[AM05] In3PSb2 in Imm2: formation energy from the elements = -0.11 eV/atom
[r2SCAN] AgNi2Sn in P4/mmm: formation energy from the elements = 0.05 eV/atom
[LDA] half-Heusler ScPtSn: formation energy from the elements = -1.06 eV/atom
[HSE06] SiGe7 in I-42m: formation energy from the elements = 0.01 eV/atom
[r2SCAN+D3(BJ)-ATM] TiPdIn in Cmcm: formation energy from the elements = -0.50 eV/atom
[HSE06] NaFeO6I in P312: formation energy from the elements = -0.85 eV/atom
[LDA] In3GaP2Sb2 in C2: formation energy from the elements = -0.17 eV/atom
[r2SCAN+D4] Na6In2As3P in Cm: formation energy from the elements = -0.52 eV/atom